* Ir in Fm-3m, (111) cleavage with Ca replacing Ir atoms at the fracture plane, 3.91 Ca atoms/nm² (1 per 4 primitive surface cells), charge-neutral supercell, cleaved between atomic layers 2.22 Å apart: RPBE on rescaled r2SCAN geometries (remark: the same calculation in r2SCAN missed its lab check) relaxed ΔW_sep per Ca atom (bulk-to-surface E_seg, negative if embrittling) -2.05 eV, relative change in relaxed work of separation with respect to the pure crystal -30.2 %